First-principles data

| crystal | symmetry | method | result |
|---|---|---|---|
| CaPd2As2 (calcium palladium arsenide) | I4/mmm | DFT-PBE | DOS within ~0.2 eV of EF 0.364 states/eV per atom |
| Cu2OSe | P-4m2 | DFT-PBE | DOS within ~0.2 eV of EF 0.442 states/eV per atom; avg. Fermi velocity vF 4.627 10⁵ m/s; Hill shear modulus 9.79 GPa; Young's modulus E in the Hill approximation 28.37 GPa; C11 114.9 GPa; C12 57.20 GPa |